Calculated properties

r²SCAN+U gives cubic double perovskite strontium nickel tungstate an antiferromagnetic-to-paramagnetic transition temperature of 41 K, a MFA critical temperature T<sub>c</sub> of 56 K, an asymptotic Curie temperature of -61 K, a bandwidth of spin-wave excitations of 15 meV and a maximum magnon velocity of 10 km s⁻¹. Experimentally, Sr2NiWO6 (I4/m) has a Néel temperature of 54 K (bulk form). Experimentally, Sr2NiWO6 (double perovskite, I4/m) has a Curie-Weiss temperature of -175 K.

DFT (r2SCAN) gives Gd5O4(TeO3)2Br3 (C2/m) an antiferromagnetic-to-paramagnetic transition temperature of 3.3 K, a MFA critical temperature T<sub>c</sub> of 10 K, an asymptotic Curie temperature of -15 K, a bandwidth of spin-wave excitations of 0.78 meV, a maximum magnon velocity of 0.13 km s⁻¹ and a slowest magnon speed of 0.08 km s⁻¹.